Formula, Symmetry, System, Functional, Remark, Result
TiCr2, Fd-3m, -, r²SCAN+SOC, not checked against measurements, "total Fermi surface area, summed over both spins 23.2 Å⁻²; ⟨v_F⟩ 4.73 ×10⁵ m/s; N(E_F) 0.458 states/(eV atom)"
PbZrO3, Pbam, "Er_Zr, chemical potentials referenced to the elemental phases", r²SCAN with HSE06 band edges, the guest's 4f shell is frozen; not checked against measurements, energy of defect formation with the Fermi level at the gap centre 0.98 eV; favored charge state for the Fermi level at the gap center -1 e